Computed values

| Formula | Space group | Method | Formation energy per atom [eV/atom] |
|---|---|---|---|
| Ba2Bi2Sb | Immm | r²SCAN+rVV10 | -0.95 |
| TlC2O2 | Fmm2 | r²SCAN+rVV10 | -0.62 |